Computed values

r2SCAN+rVV10 run on thallium metaborate (space group P2_1) finished: density = 6.32 g/cm³, energy above competing phases = 52 meV/atom, cohesive energy = 5.52 eV/atom
r2SCAN+rVV10 run on BaAgTeF (space group P4/nmm) finished: density = 6.65 g/cm³, energy above competing phases = -57 meV/atom, cohesive energy = 4.41 eV/atom
DFT (r2SCAN) run on lithium metatitanate (space group Pmmn) finished: density = 3.53 g/cm³, cohesive energy = 5.58 eV/atom; vs measured: Li2TiO3 (C2/c): density 3.46 g/cm³
r2SCAN+rVV10 run on CsYTe2 (space group R-3m) finished: density = 5.07 g/cm³, energy above competing phases = 14 meV/atom, cohesive energy = 4.19 eV/atom
r2SCAN+rVV10 run on BaCrS2 (space group P4/nmm) finished: density = 4.39 g/cm³, energy above competing phases = 5 meV/atom, cohesive energy = 4.70 eV/atom
r2SCAN+rVV10 run on NaLi2Bi (space group Fm-3m) finished: density = 4.91 g/cm³, energy above competing phases = -17 meV/atom, cohesive energy = 2.33 eV/atom
DFT (r2SCAN) run on MgAl2B6 (space group P6/mmm) finished: density = 3.04 g/cm³, energy above competing phases = 7 meV/atom, cohesive energy = 5.25 eV/atom, states at Fermi level = 0.09 per eV per atom
r2SCAN+rVV10 run on CaPbTi2O6 (space group Amm2) finished: density = 5.88 g/cm³, energy above competing phases = 19 meV/atom, cohesive energy = 6.26 eV/atom
DFT (r2SCAN) run on LiGe (space group P4/mmm) finished: density = 4.27 g/cm³, energy above competing phases = 47 meV/atom, cohesive energy = 2.98 eV/atom, states at Fermi level = 0.27 per eV per atom; vs measured: LiGe (I41/a): density 3.75 g/cm³
DFT (r2SCAN) run on SmBiNb2O8 (space group C2) finished: density = 7.13 g/cm³, energy above competing phases = 10 meV/atom
r2SCAN+rVV10 run on Pr3Pt2 (space group R-3) finished: density = 10.11 g/cm³, energy above competing phases = 9 meV/atom, states at Fermi level = 0.92 per eV per atom
DFT (r2SCAN) run on Na2ThTeO6 (space group R-3) finished: density = 6.10 g/cm³, cohesive energy = 5.05 eV/atom